DFT results

Compound; Space group; System; Theory; Remark; Result
Al5Cu6Ta; Cmmm, orthorhombic; -; r²SCAN+rVV10+SOC; -; density of electronic states g(E) within roughly 0.4 eV on either side of the Fermi level 0.360 states/eV per atom
Nb6Cr; C2/m; -; PET-OMat-S (machine-learned potential); without LO-TO splitting; highest optical phonon frequency at Γ 225 cm⁻¹
Ta3MoSe8; Imm2; -; r²SCAN+D3(BJ); -; ΔE_f -0.87 eV/atom
CuHfLiSn4Zr; Pmm2, orthorhombic; -; r2SCAN meta-GGA; -; "unit-cell edge length a 4.144 angstrom; unit-cell parameter b 4.161 angstrom; unit-cell parameter c 9.349 angstrom; calculated density 8.396 g cm⁻³; mean nearest-neighbor separation 2.805 angstrom"
W2P3; C2/m; -; r2SCAN meta-GGA; -; density of electronic states g(E) within roughly 0.2 eV on either side of the Fermi level 0.303 states/eV per atom
beta1-F6K2U; -; -; BEEF-vdW; -; largest atomic spin magnetic moment 1.975 μB
Pb7STe6; R-3m, rhombohedral; P = 4 GPa; GFN1-xTB (tight binding); -; mean atomic volume 27.9 A^3/atom
Fe3Al; Fm-3m; +2% biaxial strain in the (111) plane, other dimensions held; DFT (PBEsol); -; "mean nearest-neighbor separation 2.450 angstrom; shortest Al–neighbor distance in the first coordination shell 2.456 angstrom; distance from Al to its farthest first-shell neighbor 2.494 angstrom"
MgTa5O12; C2; -; MACE-MPA-0 (machine-learned potential); "doubtful: it relaxed to a cell whose proportions differ from the given one's by over 8%; without LO-TO splitting"; highest optical phonon frequency at Γ 774 cm⁻¹
ordered CsCd0.5Zn0.5F3; P4/mmm, tetragonal; ordered P4/mmm structure with 67% unlike-atom pairs; RS-DDH; -; calculated band gap E_g 7.43 eV
AgBaBiTe3; P21/m, monoclinic; -; r2SCAN meta-GGA; doubtful; direction-averaged hole mass m_h (harmonic mean) 0.674 m0
NbTeSe; P-3m1; -; vdW-DF-cx; doubtful: it includes the strain energy of another functional's geometry; ΔE_f -0.62 eV/atom
Cr2Pd3Pt5; Pm, monoclinic; spin-unpolarized; HSE12s; -; "density of electronic states g(E) within roughly 0.2 eV on either side of the Fermi level 0.663 states/eV per atom; E − E(FM start) 2826 meV per Cr atom"
HfMoSi4Zr2; Pmmm, orthorhombic; lattice parameters set to HfMoW2Si4 values; HSE06 hybrid DFT; -; density of electronic states g(E) within roughly 0.2 eV on either side of the Fermi level 0.372 states/eV per atom
Cd5S3Te2; Imm2; +1.5% biaxial strain in the (010) plane; HSE06 hybrid DFT; -; "calculated minimum direct energy gap 1.141 eV; mean biaxial stress (tension positive) 1.176 GPa"
B2Ni5; Cmmm, orthorhombic; spin-unpolarized; DFT (PBEsol); -; mean atomic volume 9.0 A^3/atom